DFT results

Formula & System & Functional & Remark & Result \\
\hline
rutile TiO$_2$ with 1 Ti replaced by Zr in a supercell of 8 formula units & film of Cm symmetry, (110) orientation, epitaxially clamped to SnO$_2$ & r2SCAN+rVV10 & not checked against measurements; functionals give different space groups; for one orientation of the dopants & mean bond length of Ti 1.937 Å; shortest bond of Ti 1.754 Å; effective coordination number of Ti 4.9; largest displacement of Ti from its ideal site 0.38 Å; mean bond length of Zr 2.115 Å; shortest bond of Zr 2.094 Å \\
anatase polymorph of TiO$_2$ with 1 Ga and 1 Sb incorporated substitutionally at Ti sites for every 8 formula units & stress-free P-42m cell, most stable atomic arrangement found & r2SCAN+rVV10 & not checked against measurements & mean bond length of Ti 1.948 Å; effective coordination number of Ti 5.9; mean bond length of Ga 1.960 Å; effective coordination number of Ga 5.9; mean bond length of Sb 1.975 Å; effective coordination number of Sb 6 \\
anatase TiO2 & (001) film at -3% biaxial strain, space group I41/amd & r2SCAN+rVV10 & not checked against measurements & mean bond length of Ti 1.924 Å; shortest bond of Ti 1.893 Å; effective coordination number of Ti 5.8; largest displacement of Ti from its ideal site 0.00 Å; largest displacement of O from its ideal site 0.06 Å \\
anatase TiO2 with 1 Mg for Ti and 2 interstitial H in 8 formula units & lowest arrangement found, stress-free, space group P1 & r2SCAN+rVV10 & not checked against measurements & mean bond length of Ti 1.943 Å; shortest bond of Ti 1.840 Å; effective coordination number of Ti 5.8; largest displacement of Ti from its ideal site 0.14 Å; mean bond length of Mg 2.036 Å; shortest bond of Mg 2.003 Å \\
α-PbO2-type TiO2 with 2 N for O and 1 O vacancy in 8 formula units & lowest arrangement found, stress-free, space group P1 & r2SCAN+rVV10 & not checked against measurements; the α-PbO2-type cell is partly reconstructed; the α-PbO2-type cell's phonons weren't tested & mean bond length of Ti 1.966 Å; effective coordination number of Ti 5.7 \\
anatase TiO2 with 1 Sn for Ti in 8 formula units & (101) film at 0% biaxial strain, space group P-42m & r2SCAN+rVV10 & not checked against measurements & mean bond length of Ti 1.949 Å; shortest bond of Ti 1.904 Å; effective coordination number of Ti 5.9; largest displacement of Ti from its ideal site 0.07 Å; mean bond length of Sn 2.032 Å; shortest bond of Sn 2.014 Å \\
anatase TiO$_2$ with 4 Ti replaced by Ta and 1 Ti vacancy per 12 f.u. & stress-free P1 structure, lowest-energy arrangement identified & r2SCAN+rVV10 & not checked against measurements & mean bond length of Ti 1.949 Å; shortest bond of Ti 1.794 Å; effective coordination number of Ti 5.8; largest displacement of Ti from its ideal site 0.19 Å; mean bond length of Ta 1.955 Å; shortest bond of Ta 1.837 Å \\
anatase TiO2 with 1 Y for Ti and 1 interstitial H in 8 formula units & lowest arrangement found, stress-free, space group P1 & r2SCAN+rVV10 & not checked against measurements & mean bond length of Ti 1.940 Å; shortest bond of Ti 1.843 Å; effective coordination number of Ti 5.7; largest displacement of Ti from its ideal site 0.27 Å; mean bond length of Y 2.216 Å; shortest bond of Y 2.126 Å \\